First-principles data

## diamond(111):H, one H on each outermost C, etch step (*C)3CH + Cl(g) → (*C)3C• + HCl(g) (Cl• taking H), lateral cell area of 0.88 nm²
rev-vdW-DF2//r2SCAN+rVV10 results
remark: not checked against measurements; without the halogen atom's spin-orbit coupling
reaction energy (from the separated reactants to the separated products): -0.15 eV

## reaction Al(CH3CH(CH2)CH3)3Cl* + Cu* → Al(CH3CH(CH2)CH3)2Cl* + Cu(CH3CH(CH2)CH3)* on Al/Cu-terminated θ-CuAl2(101)
optB88-vdW//rev-vdW-DF2 results
remark: this method puts whole depositions too far uphill; a bond is so stretched that an adsorbate may be little more than its pieces
reaction energy (each species adsorbed separately): -0.46 eV

## N2H4* → NH2NH* + H* on Mo(321) already carrying 3.6 × 10¹⁴ N(CH3)2/cm², simulation cell of 1.11 nm² in the surface plane
RPBE//rev-vdW-DF2 results
remark: not checked against measurements
reaction energy (each species adsorbed separately): -1.35 eV

## (0001) LaF3, ligand transfer F* + SiHCl3 → Cl* + SiHFCl2, which hands Cl to a top La atom (originally bonded to 9 F), lateral cell area of 1.33 nm²
r2SCAN+rVV10 results
remark: not checked against measurements; other bonds change too
reaction energy (from the most strongly bound state found to the separated products): 0.74 eV

## α-cristobalite SiO2(101) surface with 4.9 single silanol groups/nm², reaction O-Ta(NMe2)4* + NH2 → O-Ta(NMe2)3(NMeCH2)* + NH3 (hydrogen abstraction by a radical; following O-H* + Ta(NMe2)5 → O-Ta(NMe2)4* + HNMe2; the grafted Ta is bonded to one O of the surface), periodic cell with a 1.63 nm² cross section
r2SCAN+rVV10 results
remark: not checked against measurements
reaction energy (from the separated reactants to the separated products): -0.95 eV
reaction energy (from the separated reactants to the adsorbed products, before desorption): -1.10 eV
desorption energy of the gaseous product: 0.14 eV

## bond-breaking step that turns adsorbed SiCl2I into adsorbed SiCl2 plus iodine adatom on Si/Ti-terminated Ti5Si3(0001)
rev-vdW-DF2 results
remark: not checked against measurements; the program warned about an electronic state
reaction energy (each species adsorbed separately): -1.49 eV

## InGaZnO4 (amorphous), reaction In-O + NH3 → In-NH2 + H-O of one molecule with one In-O bond, average of 3 typical bonds
r2SCAN on r2SCAN+rVV10 geometries results
remark: the same calculation in r2SCAN+rVV10 missed its lab check on reaction energies; a learned potential made the glass; the search is unsure in glasses with a metal; at some sites the attacked bond doesn't fully break
reaction energy (from the free gas and the empty glass, negative if favourable): 1.83 eV

## pristine (010) facet of β-phase Ga2O3, etch step *GaCl2 + HCl(g) → *GaCl2-Cl + H (on 1 O), where Cl is shared with Ga (HCl splitting its H-Cl bond; once the site has reacted with 2 HCl), periodic slab with a lateral area of 1.37 nm²
HSE06-D3(BJ)//r2SCAN+rVV10 results
remark: not checked against measurements; other bonds change too; the surface is metastable, as it has a lower form
reaction energy (from the separated reactants to the product): -1.75 eV

## elementary step Ru(dmbd)(CO)3* → Ru(CO)3* + dmbd* on the Ru(10-15) surface, dmbd: 2,3-dimethylbutadiene
optB88-vdW//rev-vdW-DF2 results
remark: this method puts whole depositions too far uphill
reaction energy (each species adsorbed separately): -0.98 eV

## the reaction CH3CHCH2* → CH2CHCH2* + H* on Al/Co-terminated CoAl(110) precovered with 6.6 AlCl per nm², 0.91 nm² cell
rev-vdW-DF2 results
remark: not checked against measurements; an adsorbed state may be short-lived
reaction energy (each species adsorbed separately): 0.45 eV

## amorphous Si3N4 with 4.3 NH2 and 4.3 NH per nm², etch step (*N)2(*NH)Si(OH) + H2O(g) → (*N)2Si(OH)2···*NH2 (H2O adding across the Si-N back bond (to *NH), with a neighbouring group of the surface as the proton's relay), at the Si that starts bonded to O at 1.64, N at 1.71, N at 1.79 and N at 1.86 Å, 1.16 nm² cell
rev-vdW-DF2//r2SCAN+rVV10 results
remark: not checked against measurements; its edge-sharing tetrahedra may be unusually reactive; one patch of a glass that a learned potential made; one site of one small amorphous model; other bonds change too; the surface is metastable, as it has a lower form
reaction energy (from the separated reactants to the product): -2.34 eV

## dissociation of adsorbed Si2H6 into SiH3SiH2* and H* on Si-terminated NbSi2(10-12) bearing 7.8 CH3O per nm², simulation cell of 1.53 nm² in the surface plane
r2SCAN+rVV10//rev-vdW-DF2 results
remark: not checked against measurements; the surface itself rearranges; an adsorbed state may be short-lived; it may split as it lands
reaction energy (each species adsorbed separately): 0.69 eV

## Al(acac)(CH3)2(a) → Al(CH3)2(a) + acac(a) on nickel (111), acac: acetylacetonate
rev-vdW-DF2 results
remark: this method puts whole depositions too far uphill; a pose with a barely broken bond is lower
reaction energy (each species adsorbed separately): 0.68 eV

## clean (2×2)-reconstructed InAs(111)B surface, reaction Al(CH3)3(g) → Al(CH3)2* + CH3* (dissociative adsorption) at two atoms of one trimer (bare As and bare As), 1.92 nm² slab cell
HSE06-D3(BJ)//r2SCAN+rVV10 results
remark: not checked against measurements; other bonds change too
reaction energy (from the separated reactants to the product): 0.42 eV

## Al2SiO5 (amorphous), reaction Si-O + HCl → Si-Cl + H-O of one molecule with one Si-O bond, one typical site, d(Si–O) = 1.59 Å, ∠Si–O–Al = 143°, attacked Si coordination 4 O, leaving O coordination 1 Si + 1 Al
rev-vdW-DF2 on r2SCAN+rVV10 geometries results
remark: the same calculation in r2SCAN+rVV10 missed its lab check on reaction energies; a learned potential made the glass; the search is unsure in glasses with a metal; the molecule splits at another bond first
reaction energy (from the free gas and the empty glass, negative if favourable): 1.56 eV

## HCOOH(ads) → COOH(ads) + H(ads) on acetylacetonate-covered Ir(111) (1.9 ligands/nm²), 1.61 nm² cell, acac: acetylacetonate
r2SCAN+rVV10//rev-vdW-DF2 results
remark: not checked against measurements
reaction energy (each species adsorbed separately): -1.01 eV